| Compound | Space group | Case | Theory | Remark | Result | observed |
|---|---|---|---|---|---|---|
| Nb8TaAl3Mo4 | Pm-3m | - | PET-OMat-S (machine-learned potential) | - | ΔEf -0.10 eV atom⁻¹ | - |
| WMoSe2Te2 | Cm | 2D form, layer count 1 | HSE06+D3 | - | valence band maximum below the vacuum level 5.26 eV | - |
| Zr2NbSi2 | P4/mbm | - | DFT-r2SCAN | - | ΔEf -0.92 eV atom⁻¹ | - |
| Ti5Mn4Co | P4/mmm | neutral point defect V_Ti (site 1 of 3), supercell of 40 atoms | DFT-r2SCAN | doubtful | N(E) within ~0.4 eV of EF 0.741 states/eV per atom; spin polarization around the Fermi energy -35.93 %; net spin magnetization integrated over the cell 16.84 Bohr magnetons; largest atomic spin magnetic moment 2.957 Bohr magnetons | - |
| CaMg4Pd2 | P42/mnm | Sn substituting for Mg, 1 in 16 | optB88-vdW | doubtful: it includes the strain energy of another functional's geometry | ΔE_sub -0.10 eV | - |
| Rb2LiRhH6 | P-3m1 | - | DFT-HSE06 | - | computed VBM–CBM gap 4.65 eV | - |
| Cs4In2SeCl9 | Cm | two solute atoms far from each other | AM05 | - | net spin magnetization integrated over the cell 2 Bohr magnetons; largest atomic spin magnetic moment 0.507 Bohr magnetons | - |
| Gd2CuO4 (gadolinium copper oxide) | I4/mmm | (100) face, slab thickness = 7.7 Å | optPBE-vdW | doubtful: it includes the strain energy of another functional's geometry | surface formation energy 1.26 J/m^2 | - |
| BaBiS2F | P4/nmm | - | DFT-PBEsol | - | computed VBM–CBM gap 0.76 eV | - |
| chalcopyrite cadmium germanium diphosphide | - | - | AM05 | - | computed largest Eg near the Fermi energy 0.796 eV; computed occupied-unoccupied gap 0.796 eV | band gap = 1.8 eV (0 K) |
| Mg2Zn3STe4(11-20) | R3m | slab thickness = 4.3 Å | PET-OMat-S+D3(BJ) (machine-learned potential) | - | surface formation energy 0.41 J/m^2 | - |
| Sr3PbCu2O6 | C2 | - | DFT-r2SCAN | doubtful | CBM effective mass 1.62 m0 | - |
| FrLiZnPo2(100) | I-4m2 | slab thickness = 6.8 Å | DFT-PBEsol | - | computed VBM–CBM gap 0.72 eV | - |
| ScIrGa(001) | Pnma | slab thickness = 7.5 Å | DFT-r2SCAN | - | mean nearest-neighbour (NN) spacing 2.521 Å; film thickness (nucleus to nucleus) 6.463 Å; minimum interatomic distance 2.385 Å | - |
| RuCo3Cu | R3m | - | DFT-PBEsol | - | lowest optical phonon frequency at Γ (imaginary shown as negative) 79.45 cm-1 | - |
| Y2FeC2 | C2/m | - | DFT-PBEsol | - | N(E) within ~0.2 eV of EF 0.612 states/eV per atom; spin polarization around the Fermi energy 10.34 %; largest atomic spin magnetic moment 0.592 Bohr magnetons | - |